- Ta-doped InGaZnO₄ (R3m, 25% of In sites substituted, 3.1×10²¹ cm⁻³), layered Ga/Zn ordering, periodically repeated neutral impurities, r2SCAN lattice of the pure host crystal, spin-orbit coupling not included: LAK on r2SCAN geometries (remark: not checked against measurements; one dopant per cell can't show mixed charge states) number of free electrons per dopant 1
- bare Al(111), B atom (bonded to 3 Cl, and to Al of the surface) of intact adsorbed BCl3, coverage 0.91 per nm²: RPBE ΔSCF on r2SCAN+rVV10 geometries (remark: not checked against measurements) core-level B 1s binding-energy shift (relative to B bonded to 3 Cl in gaseous BCl3, after adding the adsorbate-free surface's work function) -4.68 eV